First-principles data

HSE06 run on Zn₄O(AsO₄)₂ [P2₁/c, monoclinic] finished: calculated bandgap = 3.80 eV